Compound; Symmetry; System; Theory; Theoretical energy gap [eV]; lab value
Sn2PbSi; Pmm2; -0.75% biaxial strain in the (001) plane; PBEsol+D3(BJ); 0.0; -
cubic BaF2; Fm-3m; -; PBE0; 9.3; band gap 10.6 eV